Calculated properties

Calculations on the surface reaction CH3NCH2(ads) + O(ads) → CH3NCH(ads) + OH(ads) on Mo(321) with rev-vdW-DF2 (remark: this method missed its lab check) yield an activation barrier with respect to the separately adsorbed reactants of 1.33 eV.

Calculations on the reaction MoI4* + H* → MoI3* + HI* on Si-terminated tetragonal MoSi2(112) with optB88-vdW//rev-vdW-DF2 (remark: the same calculation in rev-vdW-DF2 missed its lab check; close to its periodic image, so may depend on the cell's size; further bonds break past the saddle) yield an activation barrier with respect to the separately adsorbed reactants of 1.71 eV.